At the dielectric-dependent range-separated hybrid r²SCAN level, free-standing monolayer MoS2 (2H) under 2% biaxial compression shows a theoretical band gap of 3.01 eV. According to r²SCAN+rVV10, bulk HfO$_2$ in the Pca2_1 phase (unstressed) (remark: not checked against measurements) has a spontaneous polarization normal to (111) (counted from cubic fluorite) of 32.0 μC/cm². According to rev-vdW-DF2, the CH$_3$CH$_2$CH$_3$–MoSi$_2$(110) adsorption system (tetragonal substrate, molybdenum/silicon surface termination) has a d(H_ads–Mo_surf), shortest of 2.08 Å and a carbon–carbon bond length in the adsorbate of 1.52 Å. According to detailed balance with unit sticking on optB88-vdW//rev-vdW-DF2, Al(acac)Cl$_2$ on the Al/Ni-terminated NiAl(110) surface (acac: acetylacetonate) (remark: the same calculation in rev-vdW-DF2 missed its lab check on binding energies) has a log10 k$_{des}$(200 °C) in s⁻¹ of 6.4, a log10 k$_{des}$(300 °C) in s⁻¹ of 8.4 and a log10 k$_{des}$(400 °C) in s⁻¹ of 9.7. According to scalar-relativistic MP2, the Cd–Ta pair (neutral atoms, isolated) (lowest-energy electronic solution found, head-on encounter, energy as E$_{CM}$) (remark: not checked against measurements) has a distance of closest approach r$_0$ at E = 300 eV of 0.966 Å. According to rev-vdW-DF2//r²SCAN+rVV10, dichlorobis(cyclopentadienyl)hafnium adsorbed on a full inhibitor layer of acetic acid (bound by AcOH → C2H3O2* + ½ H2; 7.4 per nm²), less one molecule per cell, on W(110) (clean surface) (lateral cell area: 1.48 nm²) (remark: not checked against measurements; its electronic state is in doubt) has an adsorption energy of the intact molecule, negative when bound of -0.38 eV. At the CCSD(T)//PBE0-D3(BJ) level, the gas-phase reaction S(OtBu)2 → S(OH)(OtBu) + Me2C=CH2 (remark: not checked against measurements) shows a reaction enthalpy ΔH$_r$ at T = 298 K of 76.9 kJ/mol. According to HSE06 ΔSCF on r²SCAN+rVV10 geometries, an O atom (in CO; bonded to C) of reacted W(CO)6 (split into C5O5W (on Si) and CO (on Si)) on bare Si(100), with buckled dimers (p(2×2)) (coverage 0.85 per nm²) (remark: its lab check passed, but had no case like this; other products may be lower; less sure, as electrons probably drifted into a level that the hole pulls down) has a BE(O 1s) relative to E$_{vac}$ of the surface prior to adsorption (single-line experimental calibration) of 538.72 eV. According to r²SCAN+rVV10, the etch step *GaCl2 + HF(g) → *GaCl2-F + H (on 1 N) (HF splitting its H-F bond) on GaN(0001), with three Cl for every four top Ga atoms (lateral cell area of 1.05 nm²) (remark: the polar slab has an unscreened field) has a ZPE correction to the adsorption energy before reaction of 0.06 eV. According to r²SCAN+rVV10, the reaction BH3(g) → BH2* + H* (dissociative adsorption) at the two atoms of one dimer (bare Ge and bare Ge) on otherwise H-terminated Ge(001)-(2×1) (2.56 nm² slab cell) has a ZPE correction to the activation barrier, relative to the adsorbed state of -0.05 eV, a change in the transition-state energy on including ZPE, versus separated reactants of 0.04 eV and a ZPE correction to the adsorption energy of the unreacted adsorbed state of 0.08 eV. According to r²SCAN + dilute-defect thermodynamics, Zr$_2$Si (dizirconium silicide) [I4/mcm] (Si excess of 0.2 at.%) (remark: this method missed its lab check on diffusion in compounds) has a Q$_{eff}$ for basal-plane diffusion via Zr vacancies at 300 °C, E$_f$ + E$_m$ of 4.74 eV. At the r²SCAN-D4//PBE0-D3(BJ) level, the gas-phase reaction Ge(OH)4 → Ge(OH)3 + OH (remark: not checked against measurements) shows a bond-breaking enthalpy at 298 K of 417.8 kJ/mol. At the PBE0-D3(BJ)//ωB97X-D3(BJ) level, the gas-phase dissociative electron attachment e⁻ + MeNH2 → CH2NH2 + H⁻ (parent molecule: methylamine) (remark: not checked against measurements) shows a 0 K thermochemical limit for the reaction of 3.17 eV. At the rev-vdW-DF2//r²SCAN+rVV10 level, HCl on alpha-Al$_2$O$_3$(0001) bearing 5.1 singly coordinated OH and 5.1 bridging OH per nm² (coverage 0.73 per nm², reacted: split into Cl (unbound) and H (on O), 1 Cl-H bond opened) (remark: not checked against measurements; other products may be lower) shows an adsorption energy with surface reaction, referenced to the gas-phase molecule (exothermic negative) of -1.09 eV. At the TASK on r²SCAN geometries level, Ce-substituted SnO$_2$ (P42/mnm, 3.12% of the Sn sublattice, dopant concentration 8.6×10²⁰ cm⁻³) (neutral dopants in a periodic supercell, undoped r2SCAN lattice parameters, without SOC) (remark: not checked against measurements) shows a theoretical average energy of the dopant-induced band in the gap above E$_v$ of 2.68 eV, a theoretical E$_{bottom}$(in-gap impurity band) − E$_V$ of 2.67 eV, a theoretical energy above the VBM of the top of the impurity band in the bandgap of 2.68 eV, an in-gap impurity band (IB) occupancy of 0.0 %, a fraction of the in-gap impurity band localized on Ce of 100 % and a contribution of the atoms neighboring Ce to the in-gap impurity band of 0.0 %. At the PBEsol ΔSCF on r²SCAN+rVV10 geometries level, a C atom (bonded to 3 H and N; one of 2 alike) of intact adsorbed SiH3(NMe2) on a-InGaZnO$_4$ (6.9 OH/nm²) (surface concentration Γ = 0.86 nm⁻²) (remark: not checked against measurements; one small patch, and a learned potential made the glass; the surface is metastable, as it has a lower form; partly dissociated, with a bond stretched by over 18%) shows a core-level C 1s binding-energy shift (relative to C bonded to 3 H and N in gaseous SiH3(NMe2)) of -1.11 eV. According to ωB97M-V//ωB97X-D3(BJ), gaseous W(vinyl)Cl4 (name: tetrachloro(vinyl)tungsten) (remark: not checked against measurements) has an AEA of 3.16 eV. According to optB88-vdW//rev-vdW-DF2, the reaction 2 MoO2Cl2(g) + SiH(CH3)3(g) → Mo(s) + MoOCl2(g) + SiCl2(g) + 3 CO(g) + 5 H2(g) (remark: this method missed its lab check, putting depositions too far uphill) has an electronic contribution to the reaction energy of 9.42 eV, a Δ$_r$G at 200 °C, p$_i$ = 1 bar for every gas of 3.88 eV, a Δ$_r$G at 300 °C, p$_i$ = 1 bar for every gas of 2.93 eV and a Δ$_r$G at 400 °C, p$_i$ = 1 bar for every gas of 1.98 eV. According to r²SCAN+rVV10, a three-Ga-backed N dangling-bond trap near the Al$_2$O$_3$-on-GaN(0001) interface (1.1 Å into the GaN from interface 2, the N face, (000-1), of GaN against Al2O3, total charge 0, reaction: N-H + H′2 → N-H′ + HH′) (remark: one path at one site in one model; not checked against measurements) has an IS energy vs. isolated neutral passivated site + H$_2$(g) of 1.28 eV, a TS energy vs. isolated neutral passivated site + H$_2$(g) of 3.12 eV and an energy of the final configuration relative to an isolated uncharged passivated centre and one H$_2$ molecule in vacuum of 1.28 eV. According to PBE0-D3(BJ)//ωB97X-D3(BJ), the gas-phase electron-impact dissociative ionization LuH + e⁻ → H⁺ + Lu + 2e⁻ (remark: not checked against measurements; includes a large, rough spin-orbit shift; an atom's spin-orbit lowering may be too small) has a 0 K thermochemical limit for the reaction of 16.59 eV. According to r²SCAN-D4/SMD//B3LYP-D4, the conversion of H$_2$O$_2$ and Si(SiH$_3$)$_2$(OSiH$_3$)$_2$ to H$_2$O and Si(SiH$_3$)(OSiH$_3$)$_3$ in an aqueous medium (1 M undissociated species in pure water, implicit solvent only) (remark: checked against only a few measurements) has a ΔG at 25 °C of -537.5 kJ/mol. According to r2SCAN, the Σ17[1-10](223) symmetric tilt GB in BCC Ta (remark: not checked against measurements) has a perfect-crystal cleavage energy for the planes of the boundary of 5.93 J/m². At the harmonic transition-state theory on rev-vdW-DF2 level, the H-transfer step from adsorbed CH$_3$CNHCH$_2$ to the Ru(0001) surface, CH$_3$CNHCH$_2$* → CH$_3$CNHCH* + H* (remark: this method missed its lab check on barriers) shows a decadic logarithm of the forward rate coefficient in s⁻¹ at 200 °C of 10.4, a decadic logarithm of the forward rate coefficient in s⁻¹ at 300 °C of 11.1, a decadic logarithm of the forward rate coefficient in s⁻¹ at 400 °C of 11.5 and a log10 k$_b$ (s⁻¹ per site, unit coverages) at 300 °C of 7.6. According to r²SCAN+rVV10, AlMe2(OiPr) adsorbed on bare InP(110) (coverage 0.68 × 10¹⁴ cm⁻², molecular state) has a deformation energy of the substrate of 0.44 eV, an adsorbate contribution to the deformation energy of 1.06 eV, an interaction term of the adsorption energy, with adsorbate and surface in their deformed geometries of -3.45 eV and a non-local van der Waals contribution to the adsorption energy of -0.50 eV.